Task: estimate the LAK result for a neutral Pt interstitial in PtGe2 (Pnnm) (24-atom cell).
Answer: mean density of states in a window of roughly ±0.4 eV centred on E$_{F}$ 0.272 states/eV per atom

Task: estimate the GGA-PBE result for an Au-on-Pt substitution (Au$_{Pt}$) in AlPt$_{2}$Mg$_{3}$ (Fd$\bar{3}$m) (1 in 8).
Answer: mean density of states in a window of roughly ±0.4 eV centred on E$_{F}$ 0.364 states/eV per atom

Task: estimate the GGA-PBE result for Ni$_{2}$Rh$_{3}$Ru (C2/m).
Answer: mean density of states in a window of roughly ±0.4 eV centred on E$_{F}$ 1.522 states/eV per atom, degree of spin polarisation around E$_{F}$ -0.82 % and highest spin magnetic moment among all atomic sites 0.229 μB

Q: What does LDA give for a N-on-O substitution (N$_{O}$) (next to 1 Si) in NbHfSiGeO$_{8}$ (I$\bar{4}$m2) (4.17% N)?
A: The mean density of states in a window of roughly ±0.4 eV centred on E$_{F}$ is 0.225 states/eV per atom.